DFT (PBEsol) predicts that ScCsSe2 (R-3m, #166) has a direction-averaged n(0) of 2.639.
DFT (PBEsol) gives Li2InAlSe4 (I-4) a direction-averaged n(0) of 2.368 and a double refraction (n_e − n_o) of 0.072.